Calculated properties

We ran RPBE on Ag on the Al site at the Σ5 (310)[001] symmetric tilt grain boundary of L1_2 Al3Sc (GB solute coverage = 0.95 atoms nm⁻²) (remark: not checked against measurements) and found that its minimum E_seg with respect to an equivalent bulk Al3Sc site (negative if bound) is -0.43 eV.